Within r2SCAN, PtNi5 (space group #187) is found to have a volume per atom of 11.7 Å³ per atom.
Within PET-OMAD-S (machine-learned potential), AlB5N6 (space group #156) is found to have a directionally averaged lattice thermal conductivity κL at room temperature of 183.4 W m⁻¹ K⁻¹, a κL (⊥ c, 300 K) of 240.8 W m⁻¹ K⁻¹, a κph ∥ c at room temperature of 68.72 W m⁻¹ K⁻¹ and a directionally averaged lattice thermal conductivity at room temperature without isotope scattering of 224.3 W m⁻¹ K⁻¹.
β-Y2Si2O7 (space group C2/m) (+1.5% biaxial strain in the (100) plane) was studied in r²SCAN+D3(BJ), where its energy relative to the unstrained structure equals 3.597 meV per atom and its half-trace of the in-plane stress tensor (compression negative) equals 2.972 GPa.
Within r2SCAN, Lu2Rh3Ge (space group #166) is found to have a calculated band gap of 0.00 eV.
Within HSE06, CsZnCuSe2 (space group Cmme) is found to have a calculated Eg^dir of 3.215 eV.
manganese monoxide (MnO) (space group #131) was studied in OFR2 (remark: not the ground state), where its density of electronic states g(E) within roughly 0.2 eV on either side of the Fermi level equals 0.450 states/eV per atom, its Fermi velocity averaged over the Fermi surface equals 3.189 10⁵ m/s, its spin polarisation of the electronic states near the Fermi level equals 25.73 % and its largest on-site spin moment equals 3.277 μ_B. Measurements on MnO (Fm-3m) find an ordered moment of 4.79 μB (for Mn).
SrIn2Se4 (space group #97) was studied in BEEF-vdW, where its Debye temperature (elastic) equals 178.4 K.
Within HSE06, Ti3AlC2N2 (space group P3m1) (remark: doubtful: it includes the strain energy of another functional's geometry) is found to have a formation energy from the elements of -1.06 eV per atom.
Within LAK, Li2ZrSe3 (space group #12) (remark: doubtful: it includes the strain energy of another functional's geometry) is found to have a formation energy from the elements of -1.46 eV per atom.
Within HSE06, TeSe3O (space group #1) (ε_biax = +1% in the (010) plane) is found to have a lowest zone-center optical phonon frequency (negative if imaginary) of 31.13 cm⁻¹.
Within r2SCAN, MgGeZn2S2O2 (space group #25) is found to have a formation energy from the elements of -1.21 eV per atom.
BeZn2CdSe4 (space group P-42m) was studied in PBEsol, where its directional harmonic mean hole mass ⟨1/mh*⟩⁻¹ equals 0.262 m0, its GH equals 27.55 GPa, its Young's modulus E in the Hill approximation equals 72.32 GPa, its maximum zone-centre phonon frequency ω_max of the modelled cell equals 448.6 cm⁻¹, its BeZn3Se4–BeCd3Se4 mixing energy (P-43m endmembers as reference) equals 13.58 meV per atom and its ν (Hill average) equals 0.312.
Mo3ZrSe8 (space group #164) (in the Hf3ZrSe8 lattice) was studied in HSE06, where its calculated band gap equals 0.00 eV.
KAlSeTe (space group #24) (uniaxial ε_[010] = +3.6%, ε⊥ = 0) was studied in mBEEF, where its energy relative to the unstrained structure equals 6.995 meV per atom and its uniaxial stress σ (positive in tension) equals 1.866 GPa.
Within HSEsol, Cs2KMoBr3F3 (space group #42) (remark: doubtful) is found to have a directional harmonic mean hole mass ⟨1/mh*⟩⁻¹ of 5.331 m0.
ZrRu4Si3 (space group #123) was studied in PBEsol, where its bulk modulus B equals 256 GPa.
RbCN (space group #59) was studied in r2SCAN, where its directional harmonic mean hole mass ⟨1/mh*⟩⁻¹ equals 3.684 m0.
Sc6Zn2AlIn3 (space group I4mm) was studied in LDA, where its density of electronic states g(E) within roughly 0.4 eV on either side of the Fermi level equals 0.693 states/eV per atom.
Within LDA, PbSe (space group R-3m) (remark: doubtful: it relaxed to a cell whose proportions differ from the given one's by over 8%; without LO-TO splitting) is found to have an ω_max(Γ) of 183 cm⁻¹.
Li2Ag2SeS (space group Pm) was studied in vdW-DF-C09, where its LiAgS–LiAgSe mixing energy (Pmn21 endmembers as reference) equals 3.052 meV per atom.
Within HSE06, NiC2N2SeS (space group #8) is found to have a largest on-site spin moment of 1.581 μ_B.
Within PBEsol, MgHgSe2 (space group #31) (remark: without LO-TO splitting) is found to have an ω_max(Γ) of 255 cm⁻¹.
Within HISS, TaWNi (space group #46) is found to have a density of electronic states g(E) within roughly 0.4 eV on either side of the Fermi level of 0.427 states/eV per atom, a GH of 153.4 GPa, a Young's modulus E in the Hill approximation of 391.3 GPa, a maximum zone-centre phonon frequency ω_max of the modelled cell of 385.8 cm⁻¹, a ν (Hill average) of 0.275 and a longitudinal wave speed cL in a polycrystal of 5.537 km/s.
Within TASK, ZnAl4Sb4S (space group R3m) is found to have a calculated Eg^dir of 1.424 eV.
Within PBEsol, Sb3Al2PAs4 (space group #160) is found to have a density of electronic states g(E) within roughly 0.2 eV on either side of the Fermi level of 0.314 states/eV per atom.
Within PBEsol, SrCu2Sn (space group R-3m) is found to have a (ρλ)_avg over directions of 18.19 10⁻¹⁶ Ω m², a ρλ perpendicular to the c-axis of 14.89 10⁻¹⁶ Ω m², an out-of-plane (c-axis) ρλ product of 32.72 10⁻¹⁶ Ω m², a ν (Hill average) of 0.283, a longitudinal wave speed cL in a polycrystal of 3.854 km/s and a transverse sound velocity vt of the polycrystalline aggregate of 2.121 km/s.
Within r2SCAN, Sr3La4O9 (space group R32) is found to have a formation energy from the elements of -3.30 eV per atom.
Zr3S2Se4 (space group R3) (-2% uniaxial strain along [0001]) was studied in PET-OMat-S+D3(BJ) (machine-learned potential) (remark: without LO-TO splitting), where its ω_max(Γ) equals 308 cm⁻¹.
GaAl4N5 (space group #82) (at 10 GPa) was studied in r2SCAN, where its (V − V0)/V0 equals -4.292 %.
copper(II) selenite (CuSeO3) (space group #2) was studied in CHGNet 0.3.0+D3(BJ) (machine-learned potential) (remark: not the ground state; without LO-TO splitting), where its ω_max(Γ) equals 734 cm⁻¹.
Within PBEsol, Sr3Al2MoO9 (space group #164) is found to have a mean high-frequency relative permittivity of 5.101 and a long-wavelength refractive index n∞ averaged over polarisation directions of 2.259.
Within r²SCAN+rVV10, Ca2Ni3As (space group R-3m) is found to have a density of electronic states g(E) within roughly 0.2 eV on either side of the Fermi level of 0.539 states/eV per atom.